First-principles data

At the DFT-PBEsol level, Ru4NiAl5 (No. 123) shows an elastic modulus C33 of 336.6 GPa, an elastic modulus C44 of 123.9 GPa, a VRH Poisson's ratio of 0.277, a longitudinal acoustic velocity (polycrystalline average) of 6.785 km/s, a transverse acoustic velocity v_T in polycrystalline form of 3.767 km/s and a Debye temperature Θ_D from the average sound velocity of 532.3 K. According to DFT-PBEsol, CaLa2CBi (P4/mmm) has an elastic modulus C33 of 113.5 GPa, an elastic modulus C44 of 39.79 GPa and a VRH Poisson's ratio of 0.231. According to DFT-r2SCAN, Nb8Co (No. 139) has an elastic modulus C33 of 273.5 GPa, an elastic modulus C44 of 34.55 GPa, a VRH Poisson's ratio of 0.380, a longitudinal acoustic velocity (polycrystalline average) of 5.355 km/s, a transverse acoustic velocity v_T in polycrystalline form of 2.357 km/s and a Debye temperature Θ_D from the average sound velocity of 307.5 K. According to DFT (LDA), CdZnSiGeAs4 (No. 82) has an elastic modulus C33 of 98.45 GPa, an elastic modulus C44 of 48.01 GPa, a maximum phonon frequency at Γ (simulation cell) of 379.8 cm⁻¹, a formation energy referenced to the I-4 phases of CdZnSi2As4 and CdZnGe2As4 of 2.161 meV per atom, a VRH Poisson's ratio of 0.283 and a longitudinal acoustic velocity (polycrystalline average) of 4.766 km/s. According to DFT-PBEsol, Rh8Al (No. 139) has an elastic modulus C33 of 404.0 GPa, an elastic modulus C44 of 161.7 GPa, a VRH Poisson's ratio of 0.295, a longitudinal acoustic velocity (polycrystalline average) of 6.172 km/s, a transverse acoustic velocity v_T in polycrystalline form of 3.330 km/s and a Debye temperature Θ_D from the average sound velocity of 464.3 K. At the DFT-HSE06 level, Ga2AlN2P (P63mc) shows an elastic modulus C33 of 306.8 GPa, an elastic modulus C44 of 69.69 GPa, a VRH Poisson's ratio of 0.261 and a theoretical Vickers hardness (H_v, empirical model) of 12.24 GPa. At the DFT-PBEsol level, Zr3TiAs4 (No. 156) shows an elastic modulus C33 of 216.0 GPa, an elastic modulus C44 of 121.7 GPa, a VRH Poisson's ratio of 0.265, a longitudinal acoustic velocity (polycrystalline average) of 5.777 km/s, a transverse acoustic velocity v_T in polycrystalline form of 3.265 km/s and a Debye temperature Θ_D from the average sound velocity of 404.6 K. At the DFT-r2SCAN level, K2MnF5 (No. 123) (remark: not the ground state; doubtful: two programs disagree under PBEsol) shows an elastic modulus C33 of 106.8 GPa and a VRH Poisson's ratio of 0.315. According to DFT-r2SCAN, MgCdTe2 (No. 122) has an elastic modulus C33 of 50.15 GPa, an elastic modulus C44 of 19.32 GPa, a VRH Poisson's ratio of 0.341, a longitudinal acoustic velocity (polycrystalline average) of 3.478 km/s, a transverse acoustic velocity v_T in polycrystalline form of 1.708 km/s and a Debye temperature Θ_D from the average sound velocity of 175.4 K. At the DFT-PBEsol level, Li2AgAsS4 (No. 121) shows an elastic modulus C33 of 45.33 GPa, an elastic modulus C44 of 14.68 GPa, a VRH Poisson's ratio of 0.353, a longitudinal acoustic velocity (polycrystalline average) of 4.243 km/s, a transverse acoustic velocity v_T in polycrystalline form of 2.022 km/s and a Debye temperature Θ_D from the average sound velocity of 248.3 K. According to DFT-PBEsol, Mg4IrPdGe2 (No. 187) has an elastic modulus C33 of 149.5 GPa, an elastic modulus C44 of 52.76 GPa and a VRH Poisson's ratio of 0.254. At the DFT-PBEsol level, PtAg2Cu3 (No. 160) shows an elastic modulus C33 of 263.3 GPa, an elastic modulus C44 of 40.11 GPa, a VRH Poisson's ratio of 0.344, a longitudinal acoustic velocity (polycrystalline average) of 4.474 km/s, a transverse acoustic velocity v_T in polycrystalline form of 2.182 km/s and a Debye temperature Θ_D from the average sound velocity of 303.6 K. According to DFT-PBEsol, Hf6AgSb2 (No. 189) has an elastic modulus C33 of 165.2 GPa, an elastic modulus C44 of 79.19 GPa, a VRH Poisson's ratio of 0.296, a longitudinal acoustic velocity (polycrystalline average) of 4.127 km/s, a transverse acoustic velocity v_T in polycrystalline form of 2.221 km/s and a Debye temperature Θ_D from the average sound velocity of 267.9 K. According to DFT-PBEsol, Ca3Mg4La (No. 123) has an elastic modulus C33 of 30.34 GPa, an elastic modulus C44 of 25.58 GPa and a VRH Poisson's ratio of 0.330. At the DFT-r2SCAN level, Sc3RuGa2Al3 (No. 189) shows an elastic modulus C33 of 189.2 GPa, an elastic modulus C44 of 88.70 GPa, a VRH Poisson's ratio of 0.225, a longitudinal acoustic velocity (polycrystalline average) of 6.480 km/s, a transverse acoustic velocity v_T in polycrystalline form of 3.859 km/s and a Debye temperature Θ_D from the average sound velocity of 489.1 K. According to DFT-PBEsol, ZrGe2O6 (No. 162) has an elastic modulus C33 of 307.8 GPa, an elastic modulus C44 of 143.6 GPa, a VRH Poisson's ratio of 0.277, a longitudinal acoustic velocity (polycrystalline average) of 8.073 km/s, a transverse acoustic velocity v_T in polycrystalline form of 4.486 km/s and a Debye temperature Θ_D from the average sound velocity of 679.9 K.